When a neutral zinc antisite on the platinum site in hexagonal BaPtZn in P6$_3$/mmc (36 atoms per supercell, pure elements as reference) is calculated with BEEF-vdW (remark: doubtful: it includes the strain energy of another functional's geometry), the defect formation energy is 1.63 eV. We ran rVV10 on the neutral hafnium vacancy (next to 6 S) in trigonal ordered Hf$_{0.6}$Zr$_{0.4}$S$_{1.2}$Se$_{0.8}$ in P3m1 (45 atoms per supercell, pure elements as reference) and found that its defect formation energy is 7.04 eV. We ran DFT (r2SCAN) on a neutral nickel antisite on the tungsten site in tetragonal NiRu$_2$W in P4/mmm (32 atoms per supercell, pure elements as reference) and found that its defect formation energy is 1.22 eV. When a neutral native arsenic interstitial in orthorhombic Al$_2$As$_6$In$_5$P in Imm2 (28 atoms per supercell, pure elements as reference) is calculated with PET-OMat-S (machine-learned potential), the defect formation energy is 2.50 eV. When the neutral oxygen vacancy (site 2 of 5) in trigonal AsBO$_5$Pb in P3$_1$ (24 atoms per supercell, pure elements as reference) is calculated with MACE-MPA-0 (machine-learned potential), the defect formation energy is 2.39 eV. We ran DFT-LDA on a neutral silicon antisite on the niobium site (site 1 of 3) in trigonal CNb$_{10}$Si$_6$ in P-31m (34 atoms per supercell, pure elements as reference) (remark: doubtful: it includes the strain energy of another functional's geometry) and found that its defect formation energy is 1.55 eV. When a neutral native oxygen interstitial in clinohedrite (CaH$_2$O$_5$SiZn) (40 atoms per supercell, pure elements as reference) is calculated with DFT (r2SCAN), the defect formation energy is 1.46 eV. When the neutral phosphorus vacancy (site 3 of 5) in trigonal ordered In$_{0.25}$Al$_{0.75}$P$_{0.625}$As$_{0.375}$ in P3m1 (48 atoms per supercell, pure elements as reference) is calculated with DFT (PBEsol) (remark: doubtful), the defect formation energy is 2.43 eV. When the neutral tellurium vacancy in orthorhombic RbTe in Pbam (Te-rich case, periodic cell with 32 atoms) is calculated with DFT (r2SCAN), the defect formation energy is 1.04 eV. When a neutral Ru-on-Co antisite in ZrRuCo2B in P4/mmm (30-atom cell, from the pure elements) is calculated with BEEF-vdW (remark: doubtful: it includes the strain energy of another functional's geometry), the defect formation energy is 0.12 eV. When a neutral platinum antisite on the silicon site (9-fold site) in rhombohedral NiPt$_2$Si$_4$ in R-3m (28 atoms per supercell, pure elements as reference) is calculated with DFT (r2SCAN), the defect formation energy is 0.33 eV. We ran vdW-DF2 on the neutral yttrium vacancy in tetragonal BiF$_2$O$_2$Y in P-4m2 (24 atoms per supercell, pure elements as reference) (remark: doubtful: it includes the strain energy of another functional's geometry) and found that its defect formation energy is 11.44 eV.